When the band of the bend of OH bonded to Hf (the lower in wavenumber of 2 such; one mode per cell) at the reacting site after the step O-Hf(C5H5)(OH)2* + H2O → O-Hf(OH)3* + CpH (earlier: HfCp(NMe2)3 binds at O-H and loses NMe2 as HNMe2, then H2O replaces the grafted group's NMe2 with OH, releasing HNMe2 (twice)) on OH-terminated α-cristobalite SiO2(101) with 4.9 single Si-OH groups per nm² (A_cell = 1.6 nm²) is calculated with GGA-PBEsol (remark: such values missed their lab check in r2SCAN+rVV10; the product may have lower forms), the harmonic wavenumber is 538 cm-1.

When the band of the antisymmetric deformation of CH3 bonded to Ge (2 modes per cell) at the reacting site after the step GeH3CH3(g) → GeH2CH3* + H* (at the two atoms of one dimer (bare Si and bare Si)) on clean, 2×1-reconstructed (001) face of silicon (A_cell = 2.4 nm²) is calculated with rev-vdW-DF2 (remark: the product may have lower forms), the harmonic wavenumber (intensity-weighted mean) is 1405 cm-1.

When the band of the Hf-Cl stretch of Cl bonded to Hf (one mode per cell) at the reacting site before the step O-H* + (O)2HfCl2* → (O)3HfCl* + HCl (earlier: HfCl4 binds at O-H and loses Cl as HCl, then the grafted group loses Cl as HCl to another O-H) on hydroxylated α-Al2O3(0001), with 15.3 bridging OH per nm² (1.4 nm² cell) is calculated with GGA-PBEsol (remark: such values missed their lab check in r2SCAN+rVV10; less sure, as it couples to atoms that were held), the harmonic wavenumber is 327 cm-1.